1. Pt3ZnPbSb in Amm2: SevenNet-l3i5 (machine-learned potential) V/N 20.6 A^3/atom
2. Ti6Cu4In3Pb3 in Amm2: DFT (PBEsol) calculated band gap 0.00 eV
3. ordered IrSbSe0.25S0.75 in R3: DFT (PBEsol) average electron effective mass 0.69 m_e
4. InB4Sb5 in Cm, neutral Sb monovacancy (next to 2 B), 30-atom supercell, elemental reference states: DFT (r2SCAN) (remark: doubtful: it includes the strain energy of another functional's geometry) defect formation enthalpy ΔHf 0.29 eV
5. Ba3SmInS6 in R-3c, In-site Hg, 1/4 substitution: DFT (PBEsol) net magnetic moment of the simulation cell (spin only) 19 μ_B, maximum local spin moment 5.215 μ_B
6. TiNb2Ru3 in P4/mmm, (110) surface, 4.3 Å thick film: r²SCAN+SOC (remark: doubtful: it includes the strain energy of another functional's geometry) surface energy per unit area 2.28 J/m2
7. MgHg2Te3 in Imm2, (010) surface, 6.9 Å thick film: DFT (PBEsol) electron affinity (EA) 4.13 eV
8. CaF2-type UN2, (111) surface, 15.1 Å thick film: rSCAN (remark: doubtful: it includes the strain energy of another functional's geometry) surface energy per unit area 1.11 J/m2
9. ScPd6Sb in P4/mmm, Ga substituting for Sb, 1 in 4: hybrid DFT (HSE06) energy of substitution -0.45 eV
10. CaHfBr6 in Pmma: SevenNet-0+D3(BJ) (machine-learned potential) formation enthalpy -1.81 eV/atom
11. Fe3CoPdNi in Pm: DFT (PBEsol) total magnetic moment per atom 1.72 μ_B/atom
12. Cs2NaScH6 in Fm-3m, (110) surface, 6.3 Å thick film: DFT (r2SCAN) electron affinity (EA) 1.32 eV
13. K2HgSnSe4 in I-42m, (001) surface, 10.4 Å film: HISS calculated minimum direct band gap 0.862 eV
14. ZrTi2GeO8 in Cmm2, (010) surface, 9.9 Å film: r²SCAN+rVV10 VBM depth below vacuum 7.35 eV
15. Au2Zn2In in P4/mbm, (100) surface, 11.7 Å film: hybrid DFT (HSE06) calculated band gap 0.00 eV
16. NaGeP in P6_3mc: hybrid DFT (HSE06) a 3.633 Å, c 11.38 Å, crystallographic density Dx 3.233 g/cm^3, mean NN distance 2.597 Å, smallest interatomic separation 2.397 Å
17. Ag2Al in P-62m, neutral Ag-on-Al antisite (site 1 of 2), 27-atom cell, Al-rich: PET-OMAD-S (machine-learned potential) defect formation enthalpy ΔHf 0.50 eV
18. MnAuCuAl in F-43m: PBEsol+SOC electronic density of states near the Fermi level (within about 0.2 eV) 0.320 states/eV per atom, maximum local spin moment 3.509 μ_B, magnitude of the largest atomic orbital magnetic moment 0.019 μ_B
19. SrO3 in Aea2, (010) surface, 12.9 Å film: hybrid DFT (HSE06) calculated band gap 4.43 eV
20. ordered Al0.5Ga1.5S2Se in Cm: DSH calculated band gap 4.22 eV
21. NbFe4B2 in Cmmm: DFT (PBEsol) a 3.355 Å, lattice constant b 11.99 Å, c 3.349 Å, crystallographic density Dx 8.331 g/cm^3, mean NN distance 2.081 Å, smallest interatomic separation 1.776 Å
22. BaCu2O2 in I4_1/amd, O-site P, 1/12 substitution: r²SCAN0 calculated occupied-unoccupied gap 1.840 eV, net magnetic moment of the simulation cell (spin only) 1 μ_B, maximum local spin moment 0.280 μ_B
23. PtTe2 in C2/m, Pt-site Ga, 1/12 substitution: rVV10 energy of substitution 0.26 eV
24. TaP in I4_1md, Ta-site Zr, 1/18 substitution: PET-OMat-S+D3(BJ) (machine-learned potential) energy of substitution -0.53 eV